Simulation summary

Calculations on germanium (space group Fd-3m) substitutionally doped with aluminum to 6.8×10²⁰ atoms/cm³ (1.56 atomic percent) (neutral dopants in a periodic supercell, undoped r2SCAN lattice parameters, without SOC, CBM taken at L) with LAK on r2SCAN geometries (remark: the same calculation in HSE06 missed its lab check) yield an absorption-edge blueshift of the pristine host in the rigid-band approximation (RBA) at equivalent hole doping of 0.589 eV, an optical effective mass m*_opt (undoped host, rigid bands, same hole concentration) of 0.296 m₀ and an unscreened ħω_p (undoped host, rigid bands, same hole concentration) of 1.78 eV.

Calculations on germanium (space group Fd-3m) substitutionally doped with aluminum to 8.1×10²⁰ atoms/cm³ (1.85 atomic percent) (neutral dopants in a periodic supercell, undoped r2SCAN lattice parameters, without SOC, CBM taken at L) with DFT-r2SCAN (remark: the same calculation in HSE06 missed its lab check) yield a blue shift of the absorption edge of 0.653 eV, an optical (conductivity) effective mass of holes of 0.298 m₀ and an unscreened plasma energy ħω_p of 1.94 eV.

Calculations on Ge (Fd-3m) with Al on 0.463% of the Ge sites (2.0×10²⁰ cm⁻³) (periodic array of neutral dopants, at the undoped r2SCAN lattice, no spin-orbit coupling, conduction band edge taken at L) with TASK on r2SCAN geometries (remark: the same calculation in HSE06 missed its lab check) yield an absorption-edge blueshift of the pristine host in the rigid-band approximation (RBA) at equivalent hole doping of 0.332 eV, an optical effective mass m*_opt (undoped host, rigid bands, same hole concentration) of 0.238 m₀ and an unscreened ħω_p (undoped host, rigid bands, same hole concentration) of 1.08 eV.

With TASK on r2SCAN geometries, we obtain for GaAs:Be (F-43m, [Be] = 1.4×10²¹ cm⁻³, 6.25% of the Ga sublattice) (periodic dopants in charge state q = 0, undoped lattice parameters from r2SCAN, w/o SOC) (remark: the same calculation in HSE06 missed its lab check) an absorption-edge blueshift of the pristine host in the rigid-band approximation (RBA) at equivalent hole doping of 0.637 eV, an optical effective mass m*_opt (undoped host, rigid bands, same hole concentration) of 0.425 m₀ and an unscreened ħω_p (undoped host, rigid bands, same hole concentration) of 2.11 eV.

With HSE06 on r2SCAN geometries, we obtain for P63mc GaN containing 1.2×10²¹ cm⁻³ of Be_Ga substitutional defects (2.78% of Ga sites) (periodic dopants in charge state q = 0, undoped lattice parameters from r2SCAN, w/o SOC) (remark: this method missed its lab check) a blue shift of the absorption edge of 0.236 eV, an optical (conductivity) effective mass of holes of 1.28 m₀ and an unscreened plasma energy ħω_p of 1.15 eV.

Calculations on GaAs:Te (F-43m, [Te] = 1.4×10²¹ cm⁻³, 6.25% of the As sublattice) (periodic dopants in charge state q = 0, undoped lattice parameters from r2SCAN, w/o SOC) with HSE06 on r2SCAN geometries (remark: this method missed its lab check) yield a Burstein–Moss shift of the undoped host at the same electron concentration in the rigid-band approximation of 0.907 eV, an optical effective mass of the undoped host in the rigid-band approximation at the same electron concentration of 0.235 m₀ and a bare plasma frequency ωp of the pristine host under rigid-band n-type doping to the same carrier density of 2.84 eV.

With HSE06 on r2SCAN geometries, we obtain for GaAs (F-43m) with Cd on 6.25% of the Ga sites (1.4×10²¹ cm⁻³) (periodic array of neutral dopants, at the undoped r2SCAN lattice, no spin-orbit coupling) (remark: this method missed its lab check) an absorption-edge blueshift of the pristine host in the rigid-band approximation (RBA) at equivalent hole doping of 0.652 eV, an optical effective mass m*_opt (undoped host, rigid bands, same hole concentration) of 0.428 m₀ and an unscreened ħω_p (undoped host, rigid bands, same hole concentration) of 2.10 eV.

Calculations on Ge-substituted InAs (F-43m, 3.12% Ge occupancy on the In site, 5.6×10²⁰ cm⁻³) (regular array of uncharged dopant atoms, r2SCAN+rVV10-optimized cell of the undoped host, spin-orbit effects omitted) with HSE06 on r2SCAN geometries (remark: this method missed its lab check) yield a Burstein–Moss shift of the undoped host at the same electron concentration in the rigid-band approximation of 1.467 eV, an optical effective mass of the undoped host in the rigid-band approximation at the same electron concentration of 0.230 m₀ and a bare plasma frequency ωp of the pristine host under rigid-band n-type doping to the same carrier density of 1.83 eV.

With HSE06 on r2SCAN geometries, we obtain for Si-substituted beta-Ga₂O₃ (C2/m, Ga-site fraction 2.5%, dopant concentration 9.5×10²⁰ cm⁻³) (dopants: neutral and periodic, site neighbors: 4 O, lattice: undoped r2SCAN, SOC: off) (remark: this method missed its lab check) a Burstein–Moss shift of the undoped host at the same electron concentration in the rigid-band approximation of 1.058 eV, an optical effective mass of the undoped host in the rigid-band approximation at the same electron concentration of 0.413 m₀ and a bare plasma frequency ωp of the pristine host under rigid-band n-type doping to the same carrier density of 1.78 eV.

Calculations on S-substituted GaAs (F-43m, 3.7% S occupancy on the As site, 8.1×10²⁰ cm⁻³) (periodic dopants in charge state q = 0, undoped lattice parameters from r2SCAN, w/o SOC) with HSE06 on r2SCAN geometries (remark: this method missed its lab check; the sampled k-points may miss some valleys) yield a blue shift of the absorption edge of the undoped host at the same electron concentration in jellium of 0.783 eV, a m*e,opt of the undoped host at matched carrier density with jellium compensation of 0.202 m₀ and a bare free-carrier plasmon energy of the impurity-free host with the same number of added electrons in jellium of 2.36 eV.

With TASK on r2SCAN geometries, we obtain for InGaZnO₄:Sb (R3m) at a doping concentration of 7.7×10²⁰ cm⁻³ (6.25% of Zn replaced) (host crystal with unmixed Ga and Zn layers at its undoped r2SCAN lattice constants, regularly spaced neutral dopants on sites with mirror symmetry only, without spin-orbit effects) (remark: the same calculation in HSE06 missed its lab check) a Burstein–Moss shift of the undoped host at the same electron concentration in the rigid-band approximation of 0.922 eV, an optical effective mass of the undoped host in the rigid-band approximation at the same electron concentration of 0.402 m₀ and a bare plasma frequency ωp of the pristine host under rigid-band n-type doping to the same carrier density of 1.62 eV.

Calculations on germanium (space group Fd-3m) substitutionally doped with arsenic to 8.1×10²⁰ atoms/cm³ (1.85 atomic percent) (neutral dopants in a periodic supercell, undoped r2SCAN lattice parameters, without SOC, CBM taken at L) with TASK on r2SCAN geometries (remark: the same calculation in HSE06 missed its lab check; the sampled k-points may miss some valleys) yield a blue shift of the absorption edge of the undoped host at the same electron concentration in jellium of 0.564 eV, a m*e,opt of the undoped host at matched carrier density with jellium compensation of 0.170 m₀ and a bare free-carrier plasmon energy of the impurity-free host with the same number of added electrons in jellium of 2.56 eV.

With LAK on r2SCAN geometries, we obtain for ZnO (P63mc) with B on 2.78% of the Zn sites (1.2×10²¹ cm⁻³) (periodic array of neutral dopants, at the undoped r2SCAN lattice, no spin-orbit coupling) (remark: the same calculation in HSE06 missed its lab check) a Burstein–Moss shift of the undoped host at the same electron concentration in the rigid-band approximation of 1.319 eV, an optical effective mass of the undoped host in the rigid-band approximation at the same electron concentration of 0.469 m₀ and a bare plasma frequency ωp of the pristine host under rigid-band n-type doping to the same carrier density of 1.86 eV.

Calculations on Ge-substituted InAs (F-43m, 3.7% Ge occupancy on the As site, 6.6×10²⁰ cm⁻³) (regular array of uncharged dopant atoms, r2SCAN+rVV10-optimized cell of the undoped host, spin-orbit effects omitted) with LAK on r2SCAN geometries (remark: the same calculation in HSE06 missed its lab check) yield an absorption-edge blueshift of the pristine host in the rigid-band approximation (RBA) at equivalent hole doping of 0.382 eV, an optical effective mass m*_opt (undoped host, rigid bands, same hole concentration) of 0.494 m₀ and an unscreened ħω_p (undoped host, rigid bands, same hole concentration) of 1.35 eV.

With LAK on r2SCAN geometries, we obtain for P63mc ZnO containing 1.2×10²¹ cm⁻³ of Mo_Zn substitutional defects (2.78% of Zn sites) (ordered doping, neutral 3m-symmetry centers, lattice parameters constrained to undoped r2SCAN values, excluding spin-orbit coupling) (remark: the same calculation in HSE06 missed its lab check) a Burstein–Moss shift of the undoped host at the same electron concentration in the rigid-band approximation of 1.856 eV, an optical effective mass of the undoped host in the rigid-band approximation at the same electron concentration of 0.561 m₀ and a bare plasma frequency ωp of the pristine host under rigid-band n-type doping to the same carrier density of 2.40 eV.

With TASK on r2SCAN geometries, we obtain for beta-Ga₂O₃ (C2/m) containing 1.6×10²¹ tin atoms per cubic centimeter in place of 4.17% of its gallium atoms (uncharged dopants in a regular array, each next to 6 oxygen atoms, r2SCAN lattice as before doping, mirror-only site symmetry, SOC ignored) (remark: the same calculation in HSE06 missed its lab check) a Burstein–Moss shift of the undoped host at the same electron concentration in the rigid-band approximation of 1.293 eV, an optical effective mass of the undoped host in the rigid-band approximation at the same electron concentration of 0.492 m₀ and a bare plasma frequency ωp of the pristine host under rigid-band n-type doping to the same carrier density of 2.11 eV.

With TASK on r2SCAN geometries, we obtain for InAs (F-43m) with Ge on 3.12% of the As sites (5.6×10²⁰ cm⁻³) (periodic array of neutral dopants, at the undoped r2SCAN+rVV10 lattice, no spin-orbit coupling) (remark: the same calculation in HSE06 missed its lab check) an absorption-edge blueshift of the pristine host in the rigid-band approximation (RBA) at equivalent hole doping of 0.365 eV, an optical effective mass m*_opt (undoped host, rigid bands, same hole concentration) of 0.460 m₀ and an unscreened ħω_p (undoped host, rigid bands, same hole concentration) of 1.29 eV.

With HSE06 on r2SCAN geometries, we obtain for GaAs (F-43m) with Zn on 3.7% of the Ga sites (8.1×10²⁰ cm⁻³) (periodic array of neutral dopants, at the undoped r2SCAN lattice, no spin-orbit coupling) (remark: this method missed its lab check) an absorption-edge blueshift of the pristine host in the rigid-band approximation (RBA) at equivalent hole doping of 0.480 eV, an optical effective mass m*_opt (undoped host, rigid bands, same hole concentration) of 0.408 m₀ and an unscreened ħω_p (undoped host, rigid bands, same hole concentration) of 1.66 eV.

With HSE06 on r2SCAN geometries, we obtain for P-substituted Ge (Fd-3m, dopant site fraction 3.12%, dopant density 1.4×10²¹ cm⁻³) (neutral dopants in a periodic supercell, undoped r2SCAN lattice parameters, without SOC, CBM taken at L) (remark: this method missed its lab check; the sampled k-points may miss some valleys) a blue shift of the absorption edge of the undoped host at the same electron concentration in jellium of 0.553 eV, a m*e,opt of the undoped host at matched carrier density with jellium compensation of 0.201 m₀ and a bare free-carrier plasmon energy of the impurity-free host with the same number of added electrons in jellium of 3.07 eV.

With LAK on r2SCAN geometries, we obtain for P63mc ZnO containing 2.6×10²¹ cm⁻³ of Y_Zn substitutional defects (6.25% of Zn sites) (periodic dopants in charge state q = 0, undoped lattice parameters from r2SCAN, w/o SOC) (remark: the same calculation in HSE06 missed its lab check) a Burstein–Moss shift of the undoped host at the same electron concentration in the rigid-band approximation of 1.965 eV, an optical effective mass of the undoped host in the rigid-band approximation at the same electron concentration of 0.579 m₀ and a bare plasma frequency ωp of the pristine host under rigid-band n-type doping to the same carrier density of 2.51 eV.

Calculations on ZnO (P63mc) with Ga on 1.39% of the Zn sites (5.9×10²⁰ cm⁻³) (periodic array of neutral dopants, at the undoped r2SCAN lattice, no spin-orbit coupling) with LAK on r2SCAN geometries (remark: the same calculation in HSE06 missed its lab check) yield a Burstein–Moss shift of the undoped host at the same electron concentration in the rigid-band approximation of 0.923 eV, an optical effective mass of the undoped host in the rigid-band approximation at the same electron concentration of 0.398 m₀ and a bare plasma frequency ωp of the pristine host under rigid-band n-type doping to the same carrier density of 1.43 eV.

With LAK on r2SCAN geometries, we obtain for germanium (space group Fd-3m) substitutionally doped with arsenic to 2.0×10²⁰ atoms/cm³ (0.463 atomic percent) (neutral dopants in a periodic supercell, undoped r2SCAN lattice parameters, without SOC, CBM taken at L) (remark: the same calculation in HSE06 missed its lab check; the sampled k-points may miss some valleys) a blue shift of the absorption edge of the undoped host at the same electron concentration in jellium of 0.168 eV, a m*e,opt of the undoped host at matched carrier density with jellium compensation of 0.151 m₀ and a bare free-carrier plasmon energy of the impurity-free host with the same number of added electrons in jellium of 1.36 eV.

Calculations on Si-substituted InAs (F-43m, 3.7% Si occupancy on the As site, 6.6×10²⁰ cm⁻³) (regular array of uncharged dopant atoms, r2SCAN+rVV10-optimized cell of the undoped host, spin-orbit effects omitted) with LAK on r2SCAN geometries (remark: the same calculation in HSE06 missed its lab check) yield a blue shift of the absorption edge of 0.358 eV, an optical (conductivity) effective mass of holes of 0.496 m₀ and an unscreened plasma energy ħω_p of 1.35 eV.

Calculations on SnO2 (P42/mnm) with Ta on 3.12% of the Sn sites (8.6×10²⁰ cm⁻³) (periodic array of neutral dopants, at the undoped r2SCAN lattice, no spin-orbit coupling) with DFT-r2SCAN (remark: the same calculation in HSE06 missed its lab check) yield a Burstein–Moss shift of the undoped host at the same electron concentration in the rigid-band approximation of 1.279 eV, an optical effective mass of the undoped host in the rigid-band approximation at the same electron concentration of 0.377 m₀ and a bare plasma frequency ωp of the pristine host under rigid-band n-type doping to the same carrier density of 1.78 eV.

Calculations on Sn-substituted GaAs (F-43m, 3.7% Sn occupancy on the Ga site, 8.1×10²⁰ cm⁻³) (periodic dopants in charge state q = 0, undoped lattice parameters from r2SCAN, w/o SOC) with HSE06 on r2SCAN geometries (remark: this method missed its lab check; the sampled k-points may miss some valleys) yield a blue shift of the absorption edge of the undoped host at the same electron concentration in jellium of 0.783 eV, a m*e,opt of the undoped host at matched carrier density with jellium compensation of 0.202 m₀ and a bare free-carrier plasmon energy of the impurity-free host with the same number of added electrons in jellium of 2.36 eV.

With HSE06 on r2SCAN geometries, we obtain for InAs:Se (F-43m, [Se] = 1.1×10²¹ cm⁻³, 6.25% of the As sublattice) (regular array of uncharged dopant atoms, r2SCAN+rVV10-optimized cell of the undoped host, spin-orbit effects omitted) (remark: this method missed its lab check; the sampled k-points may miss some valleys) a blue shift of the absorption edge of the undoped host at the same electron concentration in jellium of 1.578 eV, a m*e,opt of the undoped host at matched carrier density with jellium compensation of 0.248 m₀ and a bare free-carrier plasmon energy of the impurity-free host with the same number of added electrons in jellium of 2.49 eV.

Calculations on R3m-phase InGaZnO₄ doped on the In site at Si/(Si + In) = 11.1 at.% (1.4×10²¹ Si atoms/cm³) (gallium and zinc occupying different crystal layers, neutral dopant superlattice, r2SCAN cell parameters of the undoped host, SOC excluded) with TASK on r2SCAN geometries (remark: the same calculation in HSE06 missed its lab check) yield a Burstein–Moss shift of the undoped host at the same electron concentration in the rigid-band approximation of 1.265 eV, an optical effective mass of the undoped host in the rigid-band approximation at the same electron concentration of 0.476 m₀ and a bare plasma frequency ωp of the pristine host under rigid-band n-type doping to the same carrier density of 1.99 eV.

Calculations on SnO₂:W (P42/mnm, 4.17% of the Sn sublattice, [W] = 1.1×10²¹ cm⁻³) (periodic dopants in charge state q = 0, undoped lattice parameters from r2SCAN, w/o SOC) with DFT-r2SCAN (remark: the same calculation in HSE06 missed its lab check; dopant states pin the Fermi level, so the carrier count is an estimate) yield a Burstein–Moss shift of the undoped host at the same electron concentration in the rigid-band approximation of 1.279 eV, an optical effective mass of the undoped host in the rigid-band approximation at the same electron concentration of 0.377 m₀ and a bare plasma frequency ωp of the pristine host under rigid-band n-type doping to the same carrier density of 1.78 eV.

Calculations on Mg-substituted InP (F-43m, 1.56% Mg occupancy on the In site, 3.1×10²⁰ cm⁻³) (regular array of uncharged dopant atoms, r2SCAN+rVV10-optimized cell of the undoped host, spin-orbit effects omitted) with TASK on r2SCAN geometries (remark: the same calculation in HSE06 missed its lab check) yield an absorption-edge blueshift of the pristine host in the rigid-band approximation (RBA) at equivalent hole doping of 0.213 eV, an optical effective mass m*_opt (undoped host, rigid bands, same hole concentration) of 0.487 m₀ and an unscreened ħω_p (undoped host, rigid bands, same hole concentration) of 0.932 eV.

Calculations on Ge-substituted GaAs (F-43m, 1.56% Ge occupancy on the As site, 3.4×10²⁰ cm⁻³) (periodic dopants in charge state q = 0, undoped lattice parameters from r2SCAN, w/o SOC) with TASK on r2SCAN geometries (remark: the same calculation in HSE06 missed its lab check) yield a blue shift of the absorption edge of 0.226 eV, an optical (conductivity) effective mass of holes of 0.399 m₀ and an unscreened plasma energy ħω_p of 1.09 eV.

Calculations on germanium (space group Fd-3m) substitutionally doped with arsenic to 3.4×10²⁰ atoms/cm³ (0.781 atomic percent) (neutral dopants in a periodic supercell, undoped r2SCAN lattice parameters, without SOC, CBM taken at L) with DFT-r2SCAN (remark: the same calculation in HSE06 missed its lab check) yield a Burstein–Moss shift of the undoped host at the same electron concentration in the rigid-band approximation of 0.373 eV, an optical effective mass of the undoped host in the rigid-band approximation at the same electron concentration of 0.146 m₀ and a bare plasma frequency ωp of the pristine host under rigid-band n-type doping to the same carrier density of 1.80 eV.

With LAK on r2SCAN geometries, we obtain for As-substituted Ge (Fd-3m, dopant site fraction 3.12%, dopant density 1.4×10²¹ cm⁻³) (neutral dopants in a periodic supercell, undoped r2SCAN lattice parameters, without SOC, CBM taken at L) (remark: the same calculation in HSE06 missed its lab check) a Burstein–Moss shift of the undoped host at the same electron concentration in the rigid-band approximation of 0.486 eV, an optical effective mass of the undoped host in the rigid-band approximation at the same electron concentration of 0.215 m₀ and a bare plasma frequency ωp of the pristine host under rigid-band n-type doping to the same carrier density of 2.96 eV.